Simulation summary

## H-terminated Si0.5Ge0.5(100)-(2×1) (one H per dimer atom) after adsorption of 1.6 O atoms/nm², removal of one surface atom as SiO(g), cell area 1.23 nm²
rev-vdW-DF2//r2SCAN+rVV10 results
remark: not checked against measurements; a rebuilt layer, which a real surface needn't reach; an upper bound; one random arrangement of the alloy
removal energy (at the easiest site found, with any ligands taken from the surface): 3.83 eV

## gas-phase reaction MgCpI → MgCp + I
PBE0-D3(BJ) results
Mg-I distance to the leaving ligand in the reactant: 2.549 Å
total Wiberg-Mayer bond order to the leaving ligand: 0.54
relaxed force constant of the bond that breaks: 133 N/m
Bader charge on the leaving ligand in the reactant: -0.82 e
electronic dissociation energy to unrelaxed fragments: 372 kJ/mol

## ZnGaInO4 (P2/m), F_i-F_O pair, Ga and Zn ordered in rows, charge +1, spin 1/2, on the O site with 2 Ga and 2 Zn at a mean 1.99 Å, about C1 symmetry, nucleus: F with 1 Ga at 1.91 Å and 2 Zn at 1.95 to 2.07 Å, part of the defect, 2.33 Å from the atom with the most spin
PBEsol on HSE06 geometries results
net spin on the atom (in its Voronoi cell): 0.020 electrons

## the reaction Ta((CH3)3CN)* → Ta(CH3C(CH2)(CH3)N)* + H* on Si-terminated TaSi2(10-12)
harmonic transition-state theory on RPBE//rev-vdW-DF2 results
remark: the barrier may be too low, as DFT didn't follow the whole path
log10 of the forward rate constant in s⁻¹ (200 °C): 4.0
log10 of the forward rate constant in s⁻¹ (300 °C): 5.6
log10 of the forward rate constant in s⁻¹ (400 °C): 6.7
log10 of the backward rate constant in s⁻¹ (300 °C, per site at unit coverages): 4.1

## the reaction CH2OH* → HCHO* + H* on Ru(10-11)
optB88-vdW//rev-vdW-DF2 results
remark: the same calculation in rev-vdW-DF2 missed its lab check
activation barrier from the adsorbed reactant: 0.65 eV

## wet-etch step in which HCl in water breaks the Ge-O bond of the GeO2 cluster model Ge(OH)2F-OGe(OH)3, microsolvated by 3 additional H2O, c(preassociated etchant) = 1 mol/L, associative path
ωB97M-V/SMD//B3LYP-D4 results
remark: this method missed its lab check
gas-phase electronic part of the Gibbs energy barrier at 25 °C: -140.9 kJ/mol
continuum solvation part of the Gibbs energy barrier at 25 °C: 94.8 kJ/mol
zero-point part of the Gibbs energy barrier at 25 °C: 13.9 kJ/mol
thermal enthalpy part of the Gibbs energy barrier at 25 °C: -1.2 kJ/mol
entropic (-TΔS) part of the Gibbs energy barrier at 25 °C: 59.0 kJ/mol

## gas-phase reaction cyclo[CH(CH3)CH2CH2CH2CH2CH2] → cyclo[CH2CH2CH2CH2CH2CH] + CH3
ωB97M(2)//PBE0-D3(BJ) results
reaction enthalpy at 298 K: 379.7 kJ/mol

## amorphous In-Ga oxide (In:Ga = 1:5), Ga atom (with a share of the trapped electrons; neighbours O at 1.89, 1.91 and 2.02 Å; nearest metal Ga at 2.43 Å; 3.52 Å from the defect) at interstitial H (charge -1; as a hydroxyl; nearest metals Ga at 2.5 Å, In at 2.6 Å, Ga at 2.7 Å, Ga at 3.0 Å and Ga at 3.1 Å)
r²SCAN results
remark: not checked against measurements; a learned potential made the glass; metals trap two of the electrons, and in HSE06 such forms are almost never as stable as charge +1; without the cell's charged background, about 0.2 eV higher per unit of positive charge; with the core hole its sign may differ
initial-state Ga 1s binding-energy shift (relative to its element's mean in the defect-free film): -0.27 eV
initial-state Ga 1s binding-energy shift (relative to the same atom without the defect): -0.48 eV

## the gas-phase reaction BMe2(NEtMe) → BMe2 + NEtMe
PBE0-D3(BJ) results
B-N distance to the leaving ligand in the reactant: 1.405 Å
total Wiberg-Mayer bond order to the leaving ligand: 1.34
relaxed force constant of the bond that breaks: 613 N/m
Bader charge on the leaving ligand in the reactant: -0.71 e
electronic dissociation energy to unrelaxed fragments: 536 kJ/mol

## rhombohedral MoS2, Cu_Mo, best-case growth conditions for incorporation, μ_Cu = -0.49 eV and μ_Mo = -2.82 eV with the elemental standard states as zero
r2SCAN+rVV10 with HSE06 band edges results
remark: an unsure finite-size correction; not checked against measurements
formation energy with Fermi level at valence band top (charge -3): 6.83 eV
formation energy with Fermi level at valence band top (charge -4): 8.63 eV

## H-elimination step cyclo[CH2CH2CH2CH2CH2CH]* → cyclo[CH2CH2CH2CH2CHCH]* + H* on an Co(0001) slab
rev-vdW-DF2 results
remark: not checked against measurements
reaction energy (each species adsorbed separately): -0.42 eV

## antipolar orthorhombic (Pbca) ZrO2, stress-free
r2SCAN+rVV10 results
mean Bader charge of Zr: 2.69 e
mean Bader charge of O: -1.35 e